Simulation summary

Formula & Space group & Case & Method & Remark & Calculated Eg [eV] & experiment \\
\hline
alpha-cristobalite-type CO2 & P41212 & at 9 GPa & LDA & - & 6.49 & - \\
Sn2ZnO3 & C2/m & - & HSE06@PBE & - & 1.96 & - \\
2H-GaS & - & -0.75% isotropic strain within the (0001) plane & PBE+D3(BJ) & - & 1.61 & unstrained GaS (P63/mmc): band gap = 2.53 eV \\
SnCSi6 & R3m & (0001) biaxial strain, ε∥ = +1.5%, ε⊥ = 0 & PBE & - & 0.00 & - \\
PbSnCSe & R3m & external pressure of 2 GPa & optB88-vdW & doubtful: the gap is so narrow that the bands may be crossed or inverted & 0.03 & - \\
HfZrVN3 & P3m1 & - & r²SCAN+rVV10 & doubtful & 0.00 & - \\
PdAl & Pm-3m & constrained to the NiAl lattice & r2SCAN & - & 0.00 & - \\
Hf2SnGeO8 & Immm & -2.4% uniaxial strain along [100] & PBEsol & - & 2.09 & - \\
Sn2GePb5 & P3m1 & uniaxially strained by +0.75% along [0001] & r2SCAN & - & 0.00 & - \\
ordered Hf0.25Zr0.5Ti0.25O2 & Cmmm & - & HSE06 & - & 4.10 & - \\
Y3GaN4 & Cmmm & constrained to the Y3InN4 lattice & HSE06@PBE & - & 1.77 & - \\
GaAl2B3Sb6 & P3m1 & - & LAK & - & 0.00 & - \\